{"compound": "Pt1 S6 Zr2", "space_group": "C2/m", "system": "at 6 GPa", "method": "HISS", "remark": "doubtful", "conduction-band effective mass [mₑ]": 0.67}
{"compound": "Bi2 Ga1 Sb1 Te6", "space_group": "Pm", "method": "r²SCAN+rVV10", "volumetric mass density [g/cm³]": 6.998, "mean nearest-neighbour distance [Å]": 2.932, "length of lattice vector a [Å]": 7.423, "unit-cell edge length b [Å]": 4.243, "lattice parameter c [Å]": 10.58, "∠(a, c) of the conventional cell [deg]": 101.8}
{"compound": "ordered LuSc3Sb0.5As3.5", "space_group": "Imm2", "system": "+1% uniaxial strain along [010]", "method": "DFT (r2SCAN)", "calculated energy gap [eV]": 0.00}
{"compound": "Ag2 Al1 Cu9 Ni3", "space_group": "Cm", "method": "PET-OMat-S (machine-learned potential)", "average volume per atom [Å³/atom]": 12.6}